Computed values

A germanium atom occupying a carbon lattice site in 4H-SiC (4H polytype, hexagonal (h) C site, charge +1, 1 unpaired electron, no free-carrier scattering, 1e20 defects/cm³) was studied in PBEsol (partly with r2SCAN force constants) + T-matrix and Boltzmann transport (remark: the same calculation in r2SCAN missed its lab check on dopants that give free carriers; the defect's scattering is probably a little low; leaves out scattering by the defect's spin or reorientation; rough, as its electronic state depends on the k-points; sensitive to a small gap between the defect's levels), where its lattice thermal conductivity at 300 K (perpendicular to c) equals 144 W/(m K) and its lattice thermal conductivity at 300 K (along c) equals 137 W/(m K).